{"formula": "AlIn5Te3Se3", "case": "2D sheet", "xc": "HSE06", "remark": "doubtful: it includes the strain energy of another functional's geometry", "enthalpy of mixing from the two-dimensional end members In2TeSe and Al2TeSe of the same structure type [meV atom⁻¹]": -3.473}